{"formula": "NiSi2", "sg": "Fm-3m, No. 225", "xc": "LDA", "lowest q = 0 optical phonon frequency ν_opt (minus sign if imaginary) [cm⁻¹]": 314.1}
{"formula": "tetragonal perovskite SrHfO3", "case": "+2.25% axial strain in the [100] direction", "xc": "PBE", "lowest q = 0 optical phonon frequency ν_opt (minus sign if imaginary) [cm⁻¹]": -90.14, "average ε∞": 4.368, "mean long-wavelength refractive index": 2.090}
{"formula": "half-Heusler TiCoAs", "sg": "F-43m, No. 216", "case": "pressurized to 2.5 GPa", "xc": "PBE", "lowest q = 0 optical phonon frequency ν_opt (minus sign if imaginary) [cm⁻¹]": 253.1}
{"formula": "PtAl2", "sg": "I4/mmm, No. 139", "case": "-3% (001) biaxial strain", "xc": "r²SCAN", "lowest q = 0 optical phonon frequency ν_opt (minus sign if imaginary) [cm⁻¹]": 187.5}
{"formula": "Zn2SeTe", "sg": "R3m, No. 160", "xc": "AM05", "lowest q = 0 optical phonon frequency ν_opt (minus sign if imaginary) [cm⁻¹]": 44.46}
{"formula": "BeZn2S2Se", "sg": "P3m1, No. 156", "xc": "PET-OMat-S+D3(BJ) (machine-learned potential)", "lowest q = 0 optical phonon frequency ν_opt (minus sign if imaginary) [cm⁻¹]": 57.78}
{"formula": "TaMoO4", "sg": "P2_1/c, No. 14", "xc": "MACE-MPA-0 (machine-learned potential)", "lowest q = 0 optical phonon frequency ν_opt (minus sign if imaginary) [cm⁻¹]": -53.50}
{"formula": "MoSi2-type Hf2Cu", "sg": "I4/mmm", "case": "+1.6% biaxial strain in the (001) plane, other dimensions held", "xc": "r²SCAN", "lowest q = 0 optical phonon frequency ν_opt (minus sign if imaginary) [cm⁻¹]": 116.5}
{"formula": "Bi3V3N8", "sg": "Pm, No. 6", "xc": "PBE", "lowest q = 0 optical phonon frequency ν_opt (minus sign if imaginary) [cm⁻¹]": 45.00}
{"formula": "SbWAs3", "sg": "R-3c, No. 167", "xc": "PET-MAD-S 1.6 (machine-learned potential)", "lowest q = 0 optical phonon frequency ν_opt (minus sign if imaginary) [cm⁻¹]": -81.15}
{"formula": "WMo2Si6", "sg": "C222, No. 21", "case": "-1% axial strain in the [100] direction", "xc": "PET-MAD-S 1.6 (machine-learned potential)", "lowest q = 0 optical phonon frequency ν_opt (minus sign if imaginary) [cm⁻¹]": 172.4}
{"formula": "Na2Li2OSe", "sg": "R3m, No. 160", "xc": "SevenNet-0 (machine-learned potential)", "lowest q = 0 optical phonon frequency ν_opt (minus sign if imaginary) [cm⁻¹]": -148.4}
{"formula": "In2AsP", "sg": "P-4m2, No. 115", "case": "-1% axial strain in the [001] direction", "xc": "PBE", "lowest q = 0 optical phonon frequency ν_opt (minus sign if imaginary) [cm⁻¹]": 56.79}
{"formula": "antifluorite Rb2S", "sg": "Fm-3m, No. 225", "xc": "r²SCAN", "lowest q = 0 optical phonon frequency ν_opt (minus sign if imaginary) [cm⁻¹]": 82.10}
{"formula": "Al5InP6", "sg": "P31m, No. 157", "xc": "PET-OMAD-S (machine-learned potential)", "lowest q = 0 optical phonon frequency ν_opt (minus sign if imaginary) [cm⁻¹]": 78.96}
{"formula": "HfZrO4", "sg": "P-4m2, No. 115", "case": "-3% biaxial strain in (001), no Poisson relaxation", "xc": "PBEsol", "lowest q = 0 optical phonon frequency ν_opt (minus sign if imaginary) [cm⁻¹]": 137.9, "average ε∞": 5.390}